Q: What does LAK with a full core hole on r2SCAN geometries give for an O atom (neighbours Ga at 1.82 Å (which has 4 O), Zn at 2.02 Å (5 O), In at 2.08 Å (5 O); 2.38 Å from the defect) at an O vacancy (charge +2; the missing O was bonded to 1 In and 2 Ga; nearest metals In at 2.3 Å, Ga at 2.5 Å, Zn at 2.9 Å, Ga at 3.1 Å and Ga at 3.5 Å) in amorphous InGaZnO4 of low density (5.53 g/cm³) (1 eV broadening, energy scale calibrated to ZnO's measured peak) (remark: such values missed their lab check; a learned potential made the glass)?
A: The X-ray absorption onset E_onset at the O K edge (0.25 Mb criterion) is 531.75 eV, the O K-edge XAS centroid (528–548 eV) is 538.11 eV, the energy of the 1st of 2 peaks in the oxygen K-edge X-ray absorption spectrum is 533.8 eV and the energy of the 2nd of 2 maxima in the oxygen K-edge X-ray absorption spectrum is 537.2 eV.

Q: What does r2SCAN with half a core hole give for an O atom (neighbours Zn at 1.95 Å (which has 4 O), Zn at 2.00 Å (5 O), In at 2.08 Å (5 O), Zn at 2.39 Å (5 O)) in amorphous In-Ga-Zn oxide (In:Ga:Zn = 3:1:2) (defect-free, quenched sample 1, 1 eV broadening, energy scale calibrated to ZnO's measured peak) (remark: such values missed their lab check; a learned potential made the glass)?
A: The X-ray absorption onset E_onset at the O K edge (0.25 Mb criterion) is 531.06 eV, the O K-edge XAS centroid (528–548 eV) is 538.65 eV, the energy of the 1st of 3 peaks in the oxygen K-edge X-ray absorption spectrum is 535.3 eV, the energy of the 2nd of 3 maxima in the oxygen K-edge X-ray absorption spectrum is 537.4 eV and the O K-edge XAS peak energy E_peak (3rd of 3) is 541.3 eV.

Task: estimate the r2SCAN with half a core hole result for an O atom (neighbours Ga at 1.82 Å (which has 4 O), Zn at 2.04 Å (5 O), In at 2.20 Å (6 O)) in a-In–Ga–Zn–O with cation ratio In:Ga:Zn = 2:2:1 (defect-free, quenched sample 1, 1 eV broadening, energy scale calibrated to ZnO's measured peak) (remark: such values missed their lab check; a learned potential made the glass).
Answer: X-ray absorption onset E_onset at the O K edge (0.25 Mb criterion) 532.10 eV, O K-edge XAS centroid (528–548 eV) 538.49 eV, energy of the 1st of 3 peaks in the oxygen K-edge X-ray absorption spectrum 534.1 eV, energy of the 2nd of 3 maxima in the oxygen K-edge X-ray absorption spectrum 535.7 eV and O K-edge XAS peak energy E_peak (3rd of 3) 538.5 eV

Q: What does r2SCAN with half a core hole give for a hydroxyl's O at interstitial H (charge +1) in a-In–Ga–Zn–O with cation ratio In:Ga:Zn = 1:2:1 (remark: such values missed their lab check; a learned potential made the glass; some sites include a lasting rearrangement of the glass)?
A: The average oxygen K-edge X-ray absorption threshold of 15 sites, taken where the cross section reaches 0.25 Mb with 1 eV broadening and calibration against the measured peak of ZnO is 533.89 eV, the lowest site-resolved O K-edge NEXAFS onset (15 sites, threshold of 0.25 Mb, spectra broadened by 1 eV and calibrated to the experimental peak of ZnO) is 533.15 eV, the 15-site maximum of the O K-shell photoabsorption threshold E_th (0.25 Mb crossing, 1 eV smearing, calibrated to the experimental ZnO peak position) is 534.75 eV, the O K-edge onset std. dev. (1σ, 15 sites) is 0.55 eV, the centroid of the O K-edge X-ray absorption spectrum between 528 and 548 eV, broadened by 1 eV, aligned to the experimental peak of ZnO and averaged over 15 sites is 540.23 eV and the O K-edge absorption centroid (528–548 eV, 1 eV broadening, calibrated to the measured ZnO peak, minimum over 15 sites) is 539.66 eV.

Q: What does r2SCAN with half a core hole give for an O atom (neighbours Ga at 1.94 Å (which has 6 O), In at 2.06 Å (6 O), In at 2.12 Å (6 O)) in amorphous In-Ga mixed oxide with a molar In-to-Ga ratio of 3:1 (defect-free, quenched sample 4, 1 eV broadening, energy scale calibrated to ZnO's measured peak) (remark: such values missed their lab check; a learned potential made the glass)?
A: The X-ray absorption onset E_onset at the O K edge (0.25 Mb criterion) is 531.38 eV, the O K-edge XAS centroid (528–548 eV) is 538.81 eV, the energy of the 1st of 5 peaks in the oxygen K-edge X-ray absorption spectrum is 533.6 eV, the energy of the 2nd of 5 maxima in the oxygen K-edge X-ray absorption spectrum is 535.1 eV, the O K-edge XAS peak energy E_peak (3rd of 5) is 537.9 eV and the location of the 4th of 5 maxima in the O K-edge absorption cross-section is 540.2 eV.

Task: estimate the LAK with a full core hole on r2SCAN geometries result for an O atom (neighbours Zn at 1.91 Å (which has 4 O), Zn at 1.95 Å (4 O), In at 2.09 Å (6 O)) in amorphous In-Zn mixed oxide with a molar In-to-Zn ratio of 1:1 (defect-free, quenched sample 2, 1 eV broadening, energy scale calibrated to ZnO's measured peak) (remark: such values missed their lab check; a learned potential made the glass).
Answer: X-ray absorption onset E_onset at the O K edge (0.25 Mb criterion) 531.16 eV, O K-edge XAS centroid (528–548 eV) 538.40 eV, energy of the 1st of 3 peaks in the oxygen K-edge X-ray absorption spectrum 533.3 eV, energy of the 2nd of 3 maxima in the oxygen K-edge X-ray absorption spectrum 537.5 eV and O K-edge XAS peak energy E_peak (3rd of 3) 546.8 eV

Q: What does r2SCAN with half a core hole give for an O atom (of a hydroxyl; neighbours Zn at 2.13 Å (which has 5 O), In at 2.20 Å (6 O), In at 2.28 Å (5 O); H at 1.003 Å; 1.0 Å from the defect) at interstitial H (charge +1; as a hydroxyl; nearest metals Zn at 2.4 Å, In at 2.6 Å, Ga at 2.6 Å, In at 2.7 Å and In at 2.8 Å) in a-In–Ga–Zn–O with cation ratio In:Ga:Zn = 10:1:1 (1 eV broadening, energy scale calibrated to ZnO's measured peak) (remark: such values missed their lab check; a learned potential made the glass)?
A: The X-ray absorption onset E_onset at the O K edge (0.25 Mb criterion) is 533.26 eV, the O K-edge XAS centroid (528–548 eV) is 539.93 eV, the energy of the 1st of 3 peaks in the oxygen K-edge X-ray absorption spectrum is 535.3 eV, the energy of the 2nd of 3 maxima in the oxygen K-edge X-ray absorption spectrum is 539.9 eV and the O K-edge XAS peak energy E_peak (3rd of 3) is 541.7 eV.

Q: What does r2SCAN with half a core hole give for an O atom (neighbours Zn at 1.89 Å (which has 4 O), Zn at 2.02 Å (4 O), In at 2.04 Å (5 O), Zn at 2.14 Å (4 O)) in amorphous In-Ga-Zn oxide (In:Ga:Zn = 4:2:3) (defect-free, quenched sample 4, 1 eV broadening, energy scale calibrated to ZnO's measured peak) (remark: such values missed their lab check; a learned potential made the glass)?
A: The X-ray absorption onset E_onset at the O K edge (0.25 Mb criterion) is 531.51 eV, the O K-edge XAS centroid (528–548 eV) is 538.94 eV, the energy of the 1st of 3 peaks in the oxygen K-edge X-ray absorption spectrum is 535.4 eV, the energy of the 2nd of 3 maxima in the oxygen K-edge X-ray absorption spectrum is 538.9 eV and the O K-edge XAS peak energy E_peak (3rd of 3) is 543.5 eV.

Q: What does r2SCAN with half a core hole give for an O atom (neighbours Ga at 1.85 Å (which has 4 O), Zn at 2.01 Å (4 O), Zn at 2.04 Å (3 O), Zn at 2.29 Å (4 O); 3.11 Å from the defect) at an O vacancy (charge 0; the missing O was bonded to 1 In and 2 Zn; nearest metals Zn at 1.6 Å, Zn at 1.7 Å, In at 1.9 Å, Zn at 3.0 Å and Zn at 3.0 Å) in a-In–Ga–Zn–O with cation ratio In:Ga:Zn = 1:3:6 (1 eV broadening, energy scale calibrated to ZnO's measured peak) (remark: such values missed their lab check; a learned potential made the glass)?
A: The X-ray absorption onset E_onset at the O K edge (0.25 Mb criterion) is 531.91 eV, the O K-edge XAS centroid (528–548 eV) is 538.83 eV, the energy of the 1st of 2 peaks in the oxygen K-edge X-ray absorption spectrum is 536.5 eV and the energy of the 2nd of 2 maxima in the oxygen K-edge X-ray absorption spectrum is 544.0 eV.

Task: estimate the LAK with a full core hole on r2SCAN geometries result for the O atom (of those within 4 Å) whose 1s level changes most at an O vacancy (charge 0) in a-In–Ga–Zn–O with cation ratio In:Ga:Zn = 5:1:6 (remark: such values missed their lab check; a learned potential made the glass; some sites may ionize in a larger cell; some sites include a lasting rearrangement of the glass).
Answer: average oxygen K-edge X-ray absorption threshold of 15 sites, taken where the cross section reaches 0.25 Mb with 1 eV broadening and calibration against the measured peak of ZnO 531.55 eV, lowest site-resolved O K-edge NEXAFS onset (15 sites, threshold of 0.25 Mb, spectra broadened by 1 eV and calibrated to the experimental peak of ZnO) 530.72 eV, 15-site maximum of the O K-shell photoabsorption threshold E_th (0.25 Mb crossing, 1 eV smearing, calibrated to the experimental ZnO peak position) 532.51 eV, O K-edge onset std. dev. (1σ, 15 sites) 0.53 eV, centroid of the O K-edge X-ray absorption spectrum between 528 and 548 eV, broadened by 1 eV, aligned to the experimental peak of ZnO and averaged over 15 sites 538.36 eV and O K-edge absorption centroid (528–548 eV, 1 eV broadening, calibrated to the measured ZnO peak, minimum over 15 sites) 537.86 eV

Q: What does LAK with a full core hole on r2SCAN geometries give for an O atom (neighbours Ga at 1.82 Å (which has 4 O), In at 2.08 Å (5 O), In at 2.23 Å (6 O); 3.39 Å from the defect) at an O vacancy (charge 0; the missing O was bonded to 3 In and 1 Zn; nearest metals Zn at 1.7 Å, In at 1.8 Å, In at 2.2 Å, In at 2.6 Å and Zn at 3.5 Å) in amorphous In-Ga-Zn oxide (In:Ga:Zn = 2:1:1) (1 eV broadening, energy scale calibrated to ZnO's measured peak) (remark: such values missed their lab check; a learned potential made the glass)?
A: The X-ray absorption onset E_onset at the O K edge (0.25 Mb criterion) is 531.51 eV, the O K-edge XAS centroid (528–548 eV) is 538.39 eV, the energy of the 1st of 2 peaks in the oxygen K-edge X-ray absorption spectrum is 534.2 eV and the energy of the 2nd of 2 maxima in the oxygen K-edge X-ray absorption spectrum is 537.2 eV.

Q: What does r2SCAN with a full core hole give for an O atom (neighbours Zn at 2.10 Å (which has 6 O), In at 2.11 Å (6 O), In at 2.20 Å (5 O), In at 2.28 Å (6 O)) in amorphous In-Ga-Zn oxide (In:Ga:Zn = 2:1:2) (defect-free, quenched sample 4, 1 eV broadening, energy scale calibrated to ZnO's measured peak) (remark: such values missed their lab check; a learned potential made the glass)?
A: The X-ray absorption onset E_onset at the O K edge (0.25 Mb criterion) is 531.27 eV, the O K-edge XAS centroid (528–548 eV) is 538.20 eV, the energy of the 1st of 5 peaks in the oxygen K-edge X-ray absorption spectrum is 532.6 eV, the energy of the 2nd of 5 maxima in the oxygen K-edge X-ray absorption spectrum is 535.1 eV, the O K-edge XAS peak energy E_peak (3rd of 5) is 537.3 eV and the location of the 4th of 5 maxima in the O K-edge absorption cross-section is 539.3 eV.

Task: estimate the r2SCAN with a full core hole result for an O atom (neighbours Zn at 1.90 Å (which has 4 O), In at 2.12 Å (5 O), Zn at 2.17 Å (5 O), In at 2.18 Å (6 O)) in amorphous In-Zn mixed oxide with a molar In-to-Zn ratio of 1:3 (defect-free, quenched sample 3, 1 eV broadening, energy scale calibrated to ZnO's measured peak) (remark: such values missed their lab check; a learned potential made the glass).
Answer: X-ray absorption onset E_onset at the O K edge (0.25 Mb criterion) 531.83 eV, O K-edge XAS centroid (528–548 eV) 538.50 eV, energy of the 1st of 3 peaks in the oxygen K-edge X-ray absorption spectrum 534.1 eV, energy of the 2nd of 3 maxima in the oxygen K-edge X-ray absorption spectrum 537.8 eV and O K-edge XAS peak energy E_peak (3rd of 3) 541.9 eV

Q: What does LAK with a full core hole on r2SCAN geometries give for the O atom (of those within 4 Å) whose 1s level changes most at an O vacancy (charge 0) in a-In–Ga–Zn–O with cation ratio In:Ga:Zn = 3:1:1 (remark: such values missed their lab check; a learned potential made the glass; some sites may ionize in a larger cell; some sites include a lasting rearrangement of the glass)?
A: The average oxygen K-edge X-ray absorption threshold of 16 sites, taken where the cross section reaches 0.25 Mb with 1 eV broadening and calibration against the measured peak of ZnO is 531.69 eV, the lowest site-resolved O K-edge NEXAFS onset (16 sites, threshold of 0.25 Mb, spectra broadened by 1 eV and calibrated to the experimental peak of ZnO) is 530.08 eV, the 16-site maximum of the O K-shell photoabsorption threshold E_th (0.25 Mb crossing, 1 eV smearing, calibrated to the experimental ZnO peak position) is 532.51 eV, the O K-edge onset std. dev. (1σ, 16 sites) is 0.62 eV, the mean O K-edge absorption onset over the 3 sites bonded to 3 In (cross-section threshold 0.25 Mb, 1 eV broadening, calibrated to the measured ZnO peak) is 530.69 eV and the site-averaged oxygen K-edge X-ray absorption onset for the 3 atoms bound to 3 indium and 1 gallium (taken at 0.25 Mb after 1 eV broadening and calibration to the experimental peak of ZnO) is 531.76 eV.

Q: What does r2SCAN with a full core hole give for an O atom (neighbours Ga at 1.89 Å (which has 4 O), Zn at 2.10 Å (4 O), In at 2.24 Å (6 O), In at 2.27 Å (6 O)) in a-In–Ga–Zn–O with cation ratio In:Ga:Zn = 5:1:3 (defect-free, quenched sample 3, 1 eV broadening, energy scale calibrated to ZnO's measured peak) (remark: such values missed their lab check; a learned potential made the glass)?
A: The X-ray absorption onset E_onset at the O K edge (0.25 Mb criterion) is 532.02 eV, the O K-edge XAS centroid (528–548 eV) is 538.21 eV, the energy of the 1st of 2 peaks in the oxygen K-edge X-ray absorption spectrum is 534.7 eV and the energy of the 2nd of 2 maxima in the oxygen K-edge X-ray absorption spectrum is 538.4 eV.

Task: estimate the LAK with a full core hole on r2SCAN geometries result for an O atom (neighbours Ga at 1.88 Å (which has 4 O), Ga at 2.02 Å (5 O), In at 2.17 Å (6 O)) in a-In–Ga–Zn–O with cation ratio In:Ga:Zn = 1:3:2 (defect-free, quenched sample 3, 1 eV broadening, energy scale calibrated to ZnO's measured peak) (remark: such values missed their lab check; a learned potential made the glass).
Answer: X-ray absorption onset E_onset at the O K edge (0.25 Mb criterion) 531.62 eV, O K-edge XAS centroid (528–548 eV) 538.69 eV, energy of the 1st of 2 peaks in the oxygen K-edge X-ray absorption spectrum 533.1 eV and energy of the 2nd of 2 maxima in the oxygen K-edge X-ray absorption spectrum 541.7 eV

Task: estimate the r2SCAN with half a core hole result for an O atom (neighbours Ga at 1.83 Å (which has 5 O), In at 2.09 Å (6 O), In at 2.24 Å (6 O)) in amorphous In-Ga mixed oxide with a molar In-to-Ga ratio of 1:1 (defect-free, quenched sample 4, 1 eV broadening, energy scale calibrated to ZnO's measured peak) (remark: such values missed their lab check; a learned potential made the glass).
Answer: X-ray absorption onset E_onset at the O K edge (0.25 Mb criterion) 531.72 eV, O K-edge XAS centroid (528–548 eV) 538.73 eV, energy of the 1st of 3 peaks in the oxygen K-edge X-ray absorption spectrum 534.7 eV, energy of the 2nd of 3 maxima in the oxygen K-edge X-ray absorption spectrum 538.4 eV and O K-edge XAS peak energy E_peak (3rd of 3) 545.5 eV

Q: What does LAK with a full core hole on r2SCAN geometries give for an O atom (of a hydroxyl; neighbours Zn at 1.99 Å (which has 4 O), Zn at 2.04 Å (5 O), Zn at 2.14 Å (5 O); H at 0.984 Å; 0.98 Å from the defect) at interstitial H (charge +1; as a hydroxyl; nearest metals Zn at 2.3 Å, Zn at 2.4 Å, Zn at 2.4 Å, Zn at 2.6 Å and Zn at 2.7 Å) in a-In–Ga–Zn–O with cation ratio In:Ga:Zn = 1:1:4 (1 eV broadening, energy scale calibrated to ZnO's measured peak) (remark: such values missed their lab check; a learned potential made the glass; includes a lasting rearrangement of the glass)?
A: The X-ray absorption onset E_onset at the O K edge (0.25 Mb criterion) is 533.96 eV, the O K-edge XAS centroid (528–548 eV) is 539.40 eV and the O K-edge absorption peak energy (single peak) is 537.2 eV.

Q: What does r2SCAN with a full core hole give for the O atom (of those within 4 Å) whose 1s level changes most at an O vacancy (charge +2) in a-In–Ga–Zn–O with cation ratio In:Ga:Zn = 4:1:1 (remark: such values missed their lab check; a learned potential made the glass; some sites include a lasting rearrangement of the glass)?
A: The mean O K-edge absorption onset over the 3 sites bonded to 3 In (cross-section threshold 0.25 Mb, 1 eV broadening, calibrated to the measured ZnO peak) is 530.98 eV, the centroid of the O K-edge X-ray absorption spectrum between 528 and 548 eV, broadened by 1 eV, aligned to the experimental peak of ZnO and averaged over 16 sites is 538.37 eV, the O K-edge absorption centroid (528–548 eV, 1 eV broadening, calibrated to the measured ZnO peak, minimum over 16 sites) is 538.00 eV, the maximum over 16 sites of the intensity-weighted mean energy of the O K-edge absorption in the 528–548 eV range, with 1 eV broadening and calibration to the measured ZnO peak is 538.95 eV, the O K-edge centroid scatter (1σ, 16 sites) is 0.27 eV and the intensity-weighted mean energy of the O K-edge absorption from 528 to 548 eV, averaged over the 3 sites bonded to 2 indium and 1 gallium atoms, with 1 eV broadening and calibration to the measured peak of ZnO is 538.36 eV.